Calculated properties

rev-vdW-DF2 run on solid Dy(C12H26N5)(C5H5)2 (C12H26N5 has SMILES CC(C)N=C(N=C(N(C)C)N(C)C)[N-]C(C)C), molecular crystal, space group P-1, 2 formula units per primitive cell finished: mean Dy-N bond length = 2.308 Å, mean Dy-C bond length = 2.673 Å, shortest intermolecular H-H contact = 1.99 Å, shortest intermolecular C-H contact = 2.71 Å, shortest intermolecular C-C contact = 3.50 Å